Computed values

Zr3Os2Hg2 [P4/mmm] was studied in DFT-r2SCAN, where its volume equals 19.5 Å³/atom.

Cd2MgTe3 [Imm2] was studied in DFT-HSE06, where its magnetic moment equals 0.00 μB/atom.